LAK predicts that Ge1 Pd3 (No. 221) (remark: doubtful) has an electronic density of states near the Fermi level (within about 0.2 eV) of 0.242 states/eV per atom.